RhPSe in P213 was studied in r²SCAN, where its gap slope with pressure equals 20.7 meV/GPa, its calculated gap slope with log volume equals -3.29 eV, its calculated least direct gap slope with log volume equals -2.03 eV and its hydrostatic bulk modulus equals 159 GPa.

Within r²SCAN, intermetallic ScCrPd14 in P4/mmm is found to have a volume of 15 Å³/atom.